When NbScSr2O6 in P4/mmm, No. 123 is calculated with PW91, the average electron effective mass is 0.42 mₑ.